Calculated properties

At the r2SCAN+U level, Sc2TiVO6 (R3) shows a mean onsite force constant of the scandium atoms of 239 N/m, a mean onsite force constant of the titanium atoms of 333 N/m, a mean onsite force constant of the vanadium atoms of 231 N/m and a mean onsite force constant of the oxygen atoms of 193 N/m.

According to r2SCAN, SrCa2V2O8 (R-3) has a mean onsite force constant of the strontium atoms of 86 N/m, a mean onsite force constant of the calcium atoms of 110 N/m, a mean onsite force constant of the vanadium atoms of 818 N/m and a mean onsite force constant of the oxygen atoms of 232 N/m.

According to r2SCAN, K2Hf3OF12 (R-3m) has a mean onsite force constant of the potassium atoms of 38 N/m, a mean onsite force constant of the hafnium atoms of 453 N/m, a mean onsite force constant of the oxygen atoms of 298 N/m and a mean onsite force constant of the fluorine atoms of 132 N/m.

At the r2SCAN level, Ba2CuTaO6 (Fm-3m) shows a mean onsite force constant of the barium atoms of 129 N/m, a mean onsite force constant of the copper atoms of 199 N/m, a mean onsite force constant of the tantalum atoms of 401 N/m and a mean onsite force constant of the oxygen atoms of 161 N/m.

According to r2SCAN+rVV10, Sr2ZnSbP (P21/m) has a mean onsite force constant of the strontium atoms of 67 N/m, a mean onsite force constant of the zinc atoms of 99 N/m, a mean onsite force constant of the antimony atoms of 81 N/m and a mean onsite force constant of the phosphorus atoms of 126 N/m.

According to r2SCAN, Ti2Bi (I4/mmm) has a mean onsite force constant of the titanium atoms of 104 N/m and a mean onsite force constant of the bismuth atoms of 114 N/m.

According to r2SCAN, La2MoO6 (P21/c) has a mean onsite force constant of the lanthanum atoms of 177 N/m, a mean onsite force constant of the molybdenum atoms of 548 N/m and a mean onsite force constant of the oxygen atoms of 179 N/m.

According to r2SCAN+rVV10, Cd2As3I (C2/c) has a mean onsite force constant of the cadmium atoms of 73 N/m, a mean onsite force constant of the arsenic atoms of 166 N/m and a mean onsite force constant of the iodine atoms of 42 N/m.

At the r2SCAN level, Pr3Si2O7Cl3 (P21) shows a mean onsite force constant of the praseodymium atoms of 174 N/m, a mean onsite force constant of the silicon atoms of 742 N/m, a mean onsite force constant of the oxygen atoms of 295 N/m and a mean onsite force constant of the chlorine atoms of 69 N/m.

At the r2SCAN+rVV10 level, spinel Lu2MgSe4 shows a mean onsite force constant of the lutetium atoms of 132 N/m, a mean onsite force constant of the magnesium atoms of 85 N/m and a mean onsite force constant of the selenium atoms of 109 N/m.

At the r2SCAN+rVV10 level, CsBiSiS4 (P21/c) shows a mean onsite force constant of the cesium atoms of 27 N/m, a mean onsite force constant of the bismuth atoms of 98 N/m, a mean onsite force constant of the silicon atoms of 311 N/m and a mean onsite force constant of the sulfur atoms of 131 N/m.

At the r2SCAN level, Ac2(CN2)S2 (C2/m) shows a mean onsite force constant of the actinium atoms of 133 N/m, a mean onsite force constant of the carbon atoms of 847 N/m, a mean onsite force constant of the nitrogen atoms of 466 N/m and a mean onsite force constant of the sulfur atoms of 90 N/m.

At the r2SCAN level, Ba2N2F (C2/c) shows a mean onsite force constant of the barium atoms of 102 N/m, a mean onsite force constant of the nitrogen atoms of 290 N/m and a mean onsite force constant of the fluorine atoms of 29 N/m.

At the r2SCAN+rVV10 level, Eu2PI (R-3m) shows a mean onsite force constant of the europium atoms of 78 N/m, a mean onsite force constant of the phosphorus atoms of 95 N/m and a mean onsite force constant of the iodine atoms of 48 N/m.

At the r2SCAN level, Ni8Ir (I4/mmm) shows a mean onsite force constant of the nickel atoms of 157 N/m and a mean onsite force constant of the iridium atoms of 245 N/m.

According to r2SCAN+rVV10, orthorhombic GeS (Pnma) has a mean onsite force constant of the germanium atoms of 103 N/m and a mean onsite force constant of the sulfur atoms of 111 N/m.